Calculations on the gas-phase dissociative electron attachment e⁻ + c-C4H6F2 → C4H5F2 (SMILES FC1(F)[CH]CC1) + H⁻ (parent molecule: 1,1-difluorocyclobutane) with ωB97M-V//ωB97X-D3(BJ) (remark: not checked against measurements) yield a thermochemical onset at 0 K of 3.53 eV.
With ωB97M-V/SMD//B3LYP-D4, we obtain for the aqueous cleavage of the Si-O bond of SiH(SiH3)2-OH (a cluster model of silicon) by H3PO4 (3 further explicit waters, etchant at 1 mol/L, an alternative to the lowest path found, associative path) (remark: this method missed its lab check; rough, as a constrained structure stands in for a saddle) a ΔG‡(25 °C, largest rise from reactants or any earlier minimum) of 58.3 kJ mol⁻¹.